DFT results

With DFT (PBEsol), we obtain for Sc₅RhGa₄ (space group P4/mmm) (remark: without LO-TO splitting) a highest phonon wavenumber at q = 0 (without LO–TO splitting) of 282 1/cm. Calculations on LuTlPo₂ (space group R3̄m) with optB88-vdW (remark: without LO-TO splitting) yield a highest phonon wavenumber at q = 0 (without LO–TO splitting) of 124 1/cm. Calculations on Fe₂Co₃Pd₃ (space group P3m1) with r2SCAN meta-GGA (remark: without LO-TO splitting) yield a highest phonon wavenumber at q = 0 (without LO–TO splitting) of 298 1/cm. Calculations on Ti4SiC2As (space group P-6m2) with SevenNet-l3i5 (machine-learned potential) (remark: without LO-TO splitting) yield a highest phonon wavenumber at q = 0 (without LO–TO splitting) of 571 1/cm. With PET-OMat-S (machine-learned potential), we obtain for Zr₄CoPt (space group P4/mcc) (remark: without LO-TO splitting) a highest phonon wavenumber at q = 0 (without LO–TO splitting) of 217 1/cm. Calculations on Sn₂TeS₆ (space group P3̄1m) with rVV10 (remark: without LO-TO splitting) yield a highest phonon wavenumber at q = 0 (without LO–TO splitting) of 306 1/cm. Calculations on Ti₆CBi₂ (space group I4/mmm) with MACE-MPA-0 (machine-learned potential) (remark: doubtful: it relaxed to a cell whose proportions differ from the given one's by over 8%; without LO-TO splitting) yield a highest phonon wavenumber at q = 0 (without LO–TO splitting) of 488 1/cm. With DFT (PBEsol), we obtain for CaRuGa₂ (space group R3̄m) (remark: without LO-TO splitting) a highest phonon wavenumber at q = 0 (without LO–TO splitting) of 228 1/cm. Calculations on ZrNb2Mo (space group P4/mmm) with MACE-MPA-0 (machine-learned potential) (remark: without LO-TO splitting) yield a highest phonon wavenumber at q = 0 (without LO–TO splitting) of 196 1/cm. With DFT (PBEsol), we obtain for TiRhCu₂ (space group I4/mmm) (remark: without LO-TO splitting) a highest phonon wavenumber at q = 0 (without LO–TO splitting) of 262 1/cm. Calculations on Pt₄Pd₄Zn (space group I4/mmm) with DFT (PBEsol) (remark: without LO-TO splitting) yield a highest phonon wavenumber at q = 0 (without LO–TO splitting) of 197 1/cm. Calculations on BaSrPtO₃ (space group C2/m) with MACE-MPA-0 (machine-learned potential) (remark: without LO-TO splitting) yield a highest phonon wavenumber at q = 0 (without LO–TO splitting) of 496 1/cm.